Simulation summary

Calculations on the aqueous [Hf(NH3)(OH)4(H2O)] complex (distorted octahedral, singlet) with ωB97M-V/SMD//B3LYP-D4 with no outer waters yield a HOMO energy of -10.479 eV, an energy of the lowest unoccupied molecular orbital (which may be diffuse) of 0.636 eV, a ΔE_solv (continuum model) of -195.3 kJ/mol and a dipole moment of 15.33 D.

With r2SCAN+rVV10, we obtain for the etch step (*O)3Si(CH3) + HF(g) → (*O)3SiF + CH4(g) (HF replacing CH3) on low-cristobalite SiO2(101) carrying 4.9 single silanol (≡Si–OH) sites per nm² (1.63 nm² cell) (remark: charges from the smooth valence density) a Bader charge on the reacting Si in the TS of 3.20 e, a Bader charge on the reacting C in the TS of -0.78 e, a Bader charge on the reacting F in the TS of -0.80 e and a Bader charge on the reacting H in the TS of 0.45 e.